First-principles data

harmonic transition-state theory on r2SCAN+rVV10//rev-vdW-DF2 gives the surface reaction CHCC(CH)CHC_ads → CHCCHC_ads + CHC_ads over Ru(10-15) (remark: the same calculation in rev-vdW-DF2 missed its lab check on barriers) a log10 of the forward rate constant in s⁻¹ (200 °C) of 9.4, a log10 of the forward rate constant in s⁻¹ (300 °C) of 10.1, a log10 of the forward rate constant in s⁻¹ (400 °C) of 10.6 and a log10 of the backward rate constant in s⁻¹ (300 °C, per site at unit coverages) of 0.3. harmonic transition-state theory on rev-vdW-DF2 predicts that *MoO(OH) + *H → *MoO + *H2O on Mo(321) (remark: this method missed its lab check on barriers; only an estimate, as no saddle converged) has a log10 of the forward rate constant in s⁻¹ (200 °C, per site at unit coverages) of -2.3, a log10 of the forward rate constant in s⁻¹ (300 °C, per site at unit coverages) of 0.4, a log10 of the forward rate constant in s⁻¹ (400 °C, per site at unit coverages) of 2.2 and a log10 of the backward rate constant in s⁻¹ (300 °C, per site at unit coverages) of 11.2.